Compound; Space group; Theory; Calculated minimum direct band gap (G0W0+SOC) [eV]; Smallest vertical gap minus band gap by single-shot GW including spin-orbit effects [eV]
NbCl4; C2/m; G0W0@r²SCAN (with r²SCAN's spin-orbit coupling added); 2.58; 0.03
Al2AsSb; Pmm2; G0W0@r²SCAN (with r²SCAN's spin-orbit coupling added); 1.30; 0.00
CdZnSeS; P2221; G0W0@r²SCAN (with r²SCAN's spin-orbit coupling added); 2.30; 0.00
CdBeTe2; Pna21; G0W0@r²SCAN (with r²SCAN's spin-orbit coupling added); 2.83; 0.00
BaZrO2Te; P4mm; G0W0@r²SCAN (with r²SCAN's spin-orbit coupling added); 3.18; 1.33
Ca7Ge9O24; P1; G0W0@r²SCAN (with r²SCAN's spin-orbit coupling added); 3.61; 0.05
As2Be2Ge2SnTe; P-4m2; G0W0@r²SCAN (with r²SCAN's spin-orbit coupling added); 0.53; 0.00
sodium lithium zirconium oxide (Na3LiZr2O6); C2/m; G0W0@r²SCAN (with r²SCAN's spin-orbit coupling added); 7.04; 0.04
AsSe3Tl3; R3m; G0W0@r²SCAN (with r²SCAN's spin-orbit coupling added); 1.25; 0.00
9R-CSi; -; G0W0@r²SCAN; 4.78; 1.27
PbBe2BPO7; Pc; G0W0@r²SCAN (with r²SCAN's spin-orbit coupling added); 6.48; 0.45
AgRbS2SeZr; Cmcm; G0W0@r²SCAN (with r²SCAN's spin-orbit coupling added); 1.51; 0.00
magnesium niobium oxide (MgNb4O10); P1; G0W0@r²SCAN (with r²SCAN's spin-orbit coupling added); 1.20; 0.03
Ag2CsSSe3V; P1; G0W0@r²SCAN (with r²SCAN's spin-orbit coupling added); 2.11; 0.19
bismuth oxide (Bi2O3); C2/m; G0W0@r²SCAN (with r²SCAN's spin-orbit coupling added); 3.10; 0.18
Ag7AsHgO8STe2; P2_1; G0W0@r²SCAN (with r²SCAN's spin-orbit coupling added); 1.18; 0.08